Calculated properties

With r2SCAN+rVV10, we obtain for the band of the bend of OH bonded to Si (mixed with the Si-O stretch of OH bonded to Si; motion of the slab's own bonds; the lower in wavenumber of 2 such; 2 modes per cell) at the reacting site before the step O-HfCl3* + glycol → O-HfCl2(OCH2CH2OH)* + HCl (earlier: HfCl4 binds at O-H and loses Cl as HCl) on α-cristobalite SiO2(101) surface with 4.9 single silanol groups per nm² (1.6 nm² cell) (remark: such values missed their lab check in r2SCAN+rVV10; less sure, as it couples to atoms that were held) an intensity-weighted ⟨ν̃_harm⟩ of 860 cm-1. Calculations on Cu on Zn's site next to interstitial Li in wurtzite ZnO in P63mc (charge 0, Cs symmetry, local vibrational mode: the 3rd highest of 7) with r2SCAN (remark: its lab check passed, but had no case like this) yield a ν_harm of 629 cm-1, a harmonic mode frequency ω (defect Li as ⁶Li instead of ⁷Li) of 642 cm-1 and a harmonic vibrational frequency with ¹⁸O substituted for ¹⁶O at an O site 2.13 Å from the defect Li atom of 614 cm-1. Calculations on the band of the skeletal bend at N bonded to two C and Si (mixed with the skeletal bend at Si bonded to two C, N and O; one mode per cell) at the reacting site before the step O-H* + O-SiMe2(NMe2)* → (O)2SiMe2* + HNMe2 (earlier: SiMe2(NMe2)2 binds at O-H and loses NMe2 as HNMe2) on amorphous InGaZnO4 surface model (OH coverage = 6.9 nm⁻²) (1.2 nm² cell) with PBEsol (remark: such values missed their lab check in r2SCAN+rVV10; one small patch, and a learned potential made the glass) yield a ν̃_harm of 383 cm-1. With rev-vdW-DF2, we obtain for the band of the symmetric N-H stretch of NH2 bonded to two Hf (one mode per cell) at the reacting site before the step N-H* + SiMe3(NMe2) → N-SiMe3* + HNMe2 on m-HfO2(001), aminated, with bridging NH2 and bridging OH densities of 3.8 and 3.8 per nm² respectively (1.1 nm² cell) (remark: such values missed their lab check in r2SCAN+rVV10) a ν̃_harm of 3378 cm-1. With PBEsol, we obtain for the band of the symmetric C-H stretch of CH2 bonded to two C (one mode per cell) at the reacting site after the step Si-H* + Ru(EtCp)(dmpd) → Si-Ru(EtCp)* + Hdmpd (dmpd = 2,4-dimethylpentadienyl) on H-terminated Si(100)-(2×1) (one H per dimer atom) (1.2 nm² cell) (remark: the product may have lower forms) a ν̃_harm of 2915 cm-1. With rev-vdW-DF2, we obtain for the band of the Co-C stretch of CH bonded to two C and Co (one mode per cell) at the reacting site after the step CoCp(CO)2 → Co(C5H5)(CO)* + CO* on pristine Mo(110) (1.1 nm² cell) (remark: such values missed their lab check in r2SCAN+rVV10; the product may have lower forms) a ν̃_harm of 344 cm-1. With r2SCAN+rVV10, we obtain for the band of the Ru-C stretch of C bonded to O and Ru (2 modes per cell) at the reacting site after the step W(CO)5* → W(CO)4* + CO* (earlier: W(CO)6 dissociates at its bond to CO) on bare Ru(0001) (1.0 nm² cell) (remark: such values missed their lab check in r2SCAN+rVV10; the product may have lower forms) an intensity-weighted ⟨ν̃_harm⟩ of 482 cm-1. Calculations on the band of the antisymmetric N-H stretch of hydrogen-bonded NH2 bonded to Si (one mode per cell) at the reacting site after the step N-H* + Ru(EtCp)(dmpd) → N-Ru(EtCp)* + Hdmpd (dmpd = 2,4-dimethylpentadienyl) on β-Si3N4(0001) with 6.0 NH2 and 6.0 NH per nm² (1.5 nm² cell) with rev-vdW-DF2 (remark: such values missed their lab check in r2SCAN+rVV10; the product may have lower forms) yield a ν̃_harm of 3452 cm-1.